DFT results

r²SCAN+U predicts that CaCo2(P2O7)2 (space group P1) has an electron mass (at 3° from c) of 12 m_e.
r²SCAN+U gives NiZrF6 (space group R-3) a Neel temperature of 3.6 K, a mean field temperature of 4.8 K, a Curie Weiss temperature of -5.9 K, a magnon bandwidth of 1.4 meV and a fastest magnon speed of 0.92 km/s.
r2SCAN predicts that Ti10CuSn7 (space group P-31m) has an electrons per atom (filled shells, Sn 5p) of 3.1 and a band centre from the Fermi level (filled shells, Sn 5p) of -2.94 eV.
r2SCAN predicts that PaTcSiH2 (space group Cmcm) has a mean Bader charge (Pa) of 1.76 e, a mean Bader charge (Tc) of -0.08 e, a mean Bader charge (Si) of -0.63 e and a mean Bader charge (H) of -0.53 e.